formula	method	remark	single-step enthalpy barrier at 298 K from separated reactants [kJ/mol]
gas-phase reaction La(iPrCp)3 + H2O → La(iPrCp)2(OH) + iPrCpH	r2SCAN-D4//PBE0-D3(BJ)	not checked against measurements; the saddle lies below the separated products; the barrier from the reactants' complex may be much higher	11.7